Calculated properties

hexagonal ZnO (No. 186), wurtzite phase, sheared on the (0001) plane in the [1-100] direction under 8 GPa constant confining pressure, remaining stresses relaxed, stress and strain measured from the hydrostatically compressed state
functional: RPBE
remark: not checked against measurements
ideal shear strength τ_max (first peak of true stress vs. strain): 6.60 GPa
γ_eng at τ_peak: 31.5 %